Formula & Case & Method & Remark & C_Q(¹⁷O) [MHz] & EFG tensor asymmetry \\
\hline
amorphous InGaZnO$_{4}$ with a low mass density of 5.53 g cm⁻³ & O atom (bonded to 2 In and 1 Ga; 2.83 Å from the defect) at interstitial H (charge -1; as H on metal; nearest metals In at 1.9 Å, In at 2.0 Å, In at 3.6 Å, In at 3.7 Å and In at 3.7 Å) & r2SCAN meta-GGA & such values missed their lab check; a learned potential made the glass; usually not the lowest form at this charge & 4.34 & 0.33 \\